Formula; System; Functional; Remark; Isotropic ¹⁷⁷Hf hyperfine coupling a [MHz]; Axial ¹⁷⁷Hf hyperfine coupling b (A∥ = a + 2b) [MHz]
monoclinic hafnium(IV) oxide; hafnium-site indium, charge 0, spin 1/2, about C1 symmetry, nucleus: Hf with 7 O at 2.05 to 2.25 Å, 2.11 Å from the atom with the most spin; DD-PBE0 on HSE06 geometries; "a lower, rearranged state exists; the isotropic part lacks core polarization"; -15.4; -0.63